| compound | system | theory | remark | result |
|---|---|---|---|---|
| (OH + H)/GaAs(110) at full coverage (one OH atop each surface Ga, one H atop each surface As) | band of the O-H stretch of OH bonded to Ga (the lower in wavenumber of 2 such; one mode per cell) at the reacting site after the step O-H* + SiMe3(NMe2) → O-SiMe3* + HNMe2, cell area 1.4 nm² | DFT-PBEsol | not checked against measurements; the product may have lower forms; rough, from few k-points | integrated IR absorption intensity per cell, summed over both in-plane polarisations 500 km/mol |
| (101) surface of α-cristobalite SiO2 with 4.9 Q³ silanols/nm² | band of the torsion of OH bonded to Si (one mode per cell) at the reacting site before the step Hf-O-H* + ZrCl4 → Hf-O-ZrCl3* + HCl (earlier: HfCl4 binds at O-H and loses Cl as HCl, then H2O replaces the grafted group's Cl with OH, releasing HCl (three times)), cell area 1.6 nm² | DFT-PBEsol | not checked against measurements | absolute IR intensity A per cell (E-field perpendicular to the surface) 13 km/mol |